Calculated properties

HSE06 gives Sn7Nb12O44 (P-1, no. 2) a calculated smallest direct gap of 4.26 eV.
r²SCAN+U predicts that MgNi2O3 (P4/mmm, no. 123) has a calculated smallest direct gap of 3.79 eV.
HSE06 gives Na3Cu3As2S6 (I-43m, no. 217) a calculated smallest direct gap of 2.04 eV, a mass per unit volume of 2.48 g/cm^3 and a signed distance to the hull of all other phases (positive above) of 90 meV atom⁻¹.
HSE06 predicts that Sc2AlSiSe4 (P-3m1, no. 164) has a calculated smallest direct gap of 1.53 eV and a mass per unit volume of 3.67 g/cm^3.
r²SCAN gives RbPaO3 (Pm-3m) a calculated smallest direct gap of 3.58 eV.
HSE06 gives Ba10V6O25 (P-6, no. 174) a calculated smallest direct gap of 3.68 eV and a calculated band gap including spin-orbit coupling of 3.66 eV.
HSE06 gives Zn5In2Sn5N12 (Cm) a calculated smallest direct gap of 0.60 eV and a calculated band gap including spin-orbit coupling of 0.61 eV.
HSE06 predicts that AgCuScInO4 (P3m1, no. 156) (spin-unpolarized) has a calculated smallest direct gap of 2.78 eV and a mass per unit volume of 5.95 g/cm^3.